First-principles data

We ran PBEsol on Ga₃Ni₂Ti₃ in P-62m and found that its density of states within about 0.2 eV of the Fermi level is 0.792 states/eV per atom.
We ran PBEsol on NaKRbAs in P6₃mc (remark: doubtful: the gap is so narrow that the bands may be inverted) and found that its electron effective mass is 0.09 electron masses.
We ran HSE06 on Ni₈Pd₂CoMn in P-1 ((001) plane strained biaxially by +2.4%, remaining dimensions unchanged) and found that its magnetic moment is 1.17 μB per atom.
When Zr₃S₄Te₂ in P3m1 (at a pressure of 4.5 GPa) is calculated with r²SCAN, the density of states within about 0.2 eV of the Fermi level is 0.231 states/eV per atom.
We ran HSE06 on Au₂PtIn₃ in P4/mmm (at the lattice parameters of Mg₃PtAu₂) and found that its theoretical band gap is 0.00 eV.
When Zr₂Ti₂O in P4/mmm (+0.8% isotropic strain within the (110) plane) is calculated with PBEsol+DMFT, the largest lasting moment of a d shell in the paramagnet is 0.290 μB, the largest instantaneous moment of a d shell is 1.675 μB and the mass enhancement of the quasiparticles is 1.208.
When Pb₂ScLiO₆ in R3 is calculated with r²SCAN (remark: doubtful), the hole mass (harmonic mean over directions) is 2.740 m_e.
We ran PET-OMat-S (machine-learned potential) on CoPdO₂ delafossite and found that its volume is 10.5 Å³ per atom.